First-principles data

r²SCAN predicts that a boron–boron defect pair ($\mathrm{B_{Si}}$–$\mathrm{B_{Si}}$) in 4H-SiC (4H polytype, charge -1, C1 symmetry, atom: the defect's B with the shorter distance to its nearest C, with 3 C as neighbours) has a highest single-atom vibrational wavenumber with all other atoms frozen of 731 cm⁻¹, a single-atom vibrational frequency along the axis of intermediate stiffness with all other atoms frozen of 715 cm⁻¹ and an Einstein wavenumber along the softest principal axis (all other atoms fixed) of 493 cm⁻¹.
r²SCAN predicts that a silicon–oxygen defect pair ($\mathrm{Si_{Hf}}$–$\mathrm{O_{i}}$) in HfO$_{2}$ [Pca2$_{1}$] (charge 0, C1 symmetry, atom: the defect's O, with 1 O, 1 Si and 1 Hf as neighbours) (remark: the structure may be metastable in r2SCAN) has a highest single-atom vibrational wavenumber with all other atoms frozen of 807 cm⁻¹, a single-atom vibrational frequency along the axis of intermediate stiffness with all other atoms frozen of 548 cm⁻¹ and an Einstein wavenumber along the softest principal axis (all other atoms fixed) of 277 cm⁻¹.